DFT results

At the DD-r2SCAN level, As on Si's site next to P on C's site in 4H-SiC (P63mc) (on the hexagonal site of C and the quasi-cubic site of Si, net spin 1 μB at charge +1 and 0 μB at charge 0) (remark: one charge is never the lowest (negative U); the same atoms are lower as another defect; such barriers missed their lab check, and real ones can be far lower) shows a Marcus barrier for electron capture in charge state +1 of 0.02 eV, a classical hole-capture energy barrier from the crossing of the configuration-coordinate curves, initial charge 0 of 2.42 eV and a Marcus hole-capture barrier, q = 0 of 1.48 eV.